We ran HSE on AlIn$_{2}$P$_{2}$Sb [P3m1] (on the lattice of In2AlP2As) and found that its calculated band gap is 1.34 eV.

When Pd$_{2}$GeSi [P4mm] is calculated with PET-MAD-S 1.6 (machine-learned potential), the formation energy is -0.36 eV per atom.